TiAuAl [P63/mmc] / r²SCAN / density 9.15 g/cm3 / decomposition energy (negative if stable) -34 meV atom⁻¹ / density of states at the Fermi energy 0.58 per eV per atom